[r2SCAN meta-GGA] wurtzite AlN (P63mc), neutral Al vacancy, Al-rich: formation energy = 9.56 eV
[r2SCAN meta-GGA] Cu2ZnIn2S5 (#20), V_Zn⁰ center, Zn-rich growth conditions: formation energy = 2.63 eV
[r2SCAN+rVV10] AgCd2GaTe4 (#82), V_Cd⁰ center, Cd-rich growth conditions: formation energy = 2.03 eV
[r2SCAN+rVV10] Bi2Sn3Se6 (#166), V_Se⁰ center, Se-rich growth conditions: formation energy = 1.90 eV
[r2SCAN meta-GGA] TbAg8Al4 (#139), V_Al⁰ center, Al-rich growth conditions: formation energy = 1.39 eV
[r2SCAN+rVV10] Y4SiTe3 (Cmmm), neutral Te vacancy, Te-rich: formation energy = 4.11 eV
[r2SCANh] Tl2HgSnTe4 (I-42m), neutral Sn vacancy, Sn-rich: formation energy = 2.02 eV
[r2SCAN+rVV10] CdGa4Sb4S (#160), V_S⁰ center, S-rich growth conditions: formation energy = 2.98 eV
[r2SCAN meta-GGA] YAgPb (#189), V_Y⁰ center, Y-rich growth conditions: formation energy = 2.59 eV
[r2SCAN meta-GGA] spinel Y2ZnS4, V_S⁰ center, S-rich growth conditions: formation energy = 3.29 eV
[r2SCAN+rVV10] CsAu2Bi2 (#11), V_Bi⁰ center, Bi-rich growth conditions: formation energy = 0.76 eV
[r2SCAN meta-GGA] BiMg2O4 (#227), V_Bi⁰ center, Bi-rich growth conditions: formation energy = 5.62 eV